First-principles data

Q: What does r2SCAN with HSE06 band edges give for the Au₃Zn/6H-SiC(0001) contact (remark: this method failed its lab check)?
A: The electron injection barrier is 1.45 eV and the hole injection barrier is 1.46 eV.

Q: What does r2SCAN with HSE06 band edges give for the PtAl₂/β-Ga₂O₃(001) contact (remark: this method failed its lab check)?
A: The electron injection barrier is -0.02 eV and the hole injection barrier is 4.20 eV.

Q: What does r2SCAN+rVV10 with HSE06 band edges give for Hf₂S(0001)/Mg₄Nb₂O₉(0001) (remark: this method failed a lab check: a barrier's change between two metals on one substrate)?
A: The electron injection barrier is 0.81 eV and the hole injection barrier is 4.43 eV.

Task: estimate the r2SCAN+rVV10 with HSE06 band edges result for tetragonal YSi₂(001)/ZnSnAs₂(110) (remark: this method failed a lab check: a barrier's change between two metals on one substrate).
Answer: electron injection barrier 0.17 eV and hole injection barrier 0.47 eV

Q: What does r2SCAN with HSE06 band edges give for the TiAl₃/β-Ga₂O₃(100) contact (remark: this method failed its lab check)?
A: The electron injection barrier is 0.09 eV and the hole injection barrier is 4.09 eV.

Q: What does r2SCAN+rVV10 with HSE06 band edges give for Ag(001) bonded to KCl(110)?
A: The electron injection barrier is 2.57 eV.

Task: estimate the r2SCAN with HSE06 band edges result for the SrGe/InP(100) contact (remark: this method failed its lab check).
Answer: electron injection barrier 0.03 eV and hole injection barrier 1.30 eV

Task: estimate the r2SCAN+rVV10 with HSE06 band edges result for Ni₂Si(100)/YNbO₄(010) (remark: this method failed a lab check: a barrier's change between two metals on one substrate).
Answer: electron injection barrier 0.83 eV and hole injection barrier 4.35 eV

Q: What does r2SCAN with HSE06 band edges give for the RhO₂/diamond(100) contact (remark: this method failed its lab check)?
A: The electron injection barrier is 3.62 eV and the hole injection barrier is 1.67 eV.

Q: What does r2SCAN with HSE06 band edges give for the Pt₃Sn/CdSe(0001) contact (remark: this method failed its lab check)?
A: The electron injection barrier is 0.37 eV and the hole injection barrier is 1.05 eV.

Task: estimate the r2SCAN+rVV10 with HSE06 band edges result for RuAl(110) on AlF3(11−20) (rhombohedral trifluoride structure).
Answer: electron injection barrier 1.67 eV

Task: estimate the r2SCAN+rVV10 with HSE06 band edges result for LuRh₂(110)/GdAlO₃(100) (remark: this method failed a lab check: a barrier's change between two metals on one substrate; 4f levels left out).
Answer: electron injection barrier 2.09 eV and hole injection barrier 4.75 eV

Task: estimate the r2SCAN+rVV10 with HSE06 band edges result for Cu₂GeTe₃(010)/MoSe₂(0001) (remark: this method failed a lab check: a barrier's change between two metals on one substrate).
Answer: electron injection barrier 0.74 eV and hole injection barrier 0.66 eV

Q: What does r2SCAN with HSE06 band edges give for the PdSi/SiGe(110) contact?
A: The electron injection barrier is 0.85 eV and the hole injection barrier is 0.19 eV.

Task: estimate the r2SCAN+rVV10 with HSE06 band edges result for monolayer HfSe2 on Ru(11-20) (remark: this method failed a lab check: a barrier's change between two contacts, against spectra).
Answer: electron injection barrier 0.413 eV and hole injection barrier 0.723 eV

Task: estimate the r2SCAN+rVV10 with HSE06 band edges result for ZrN(100)/AlGaN₂(010) [wurtzite (10-10)] (remark: this method failed a lab check: a barrier's change between two metals on one substrate).
Answer: electron injection barrier 1.84 eV and hole injection barrier 2.55 eV

Q: What does r2SCAN+rVV10 with HSE06 band edges give for HfRu(110)/La₂Hf₂O₇(110) (remark: this method failed a lab check: a barrier's change between two metals on one substrate)?
A: The electron injection barrier is 1.94 eV and the hole injection barrier is 3.97 eV.

Task: estimate the r2SCAN with HSE06 band edges result for the AuGa₂/AlAs(001) contact (remark: this method failed a lab check: a barrier's change between two contacts on one III–V crystal; this method failed a lab check: a barrier's change between two nitrides or other such compounds on Si or Ge).
Answer: electron injection barrier 1.08 eV and hole injection barrier 0.91 eV

Task: estimate the r2SCAN+rVV10 with HSE06 band edges result for Co₂Si(100)/YOF(011̄2) (remark: this method failed a lab check: a barrier's change between two metals on one substrate).
Answer: electron injection barrier 2.63 eV and hole injection barrier 4.03 eV

Task: estimate the r2SCAN+rVV10 with HSE06 band edges result for TmMg(100)/SrCeN₂(101̄4) (remark: this method failed a lab check: a barrier's change between two metals on one substrate; 4f levels left out).
Answer: electron injection barrier 0.17 eV and hole injection barrier 1.80 eV

Task: estimate the r2SCAN+rVV10 with HSE06 band edges result for Fd-3m ScNi2(100) on C2/m HgCdO2(11-1) (remark: this method failed a lab check: a barrier's change between two metals on one substrate).
Answer: electron injection barrier -0.03 eV and hole injection barrier 1.88 eV

Task: estimate the r2SCAN+rVV10 with HSE06 band edges result for Bi(0001) bonded to Sc₂Si₂O₇(111).
Answer: electron injection barrier 2.46 eV

Task: estimate the r2SCAN with hybrid band edges result for a film of amorphous Ti₀.₈Sr₀.₂O₁.₈ on 4H-SiC (remark: a learned potential made the glass; this method failed a lab check: barrier for electrons).
Answer: conduction band offset (insulator minus the semiconductor) -0.282 eV

Task: estimate the r2SCAN+rVV10 with HSE06 band edges result for NiSi₂(110)/rhombohedral LaAlO₃(101̄4) (remark: this method failed a lab check: a barrier's change between two metals on one substrate).
Answer: electron injection barrier 1.62 eV and hole injection barrier 3.63 eV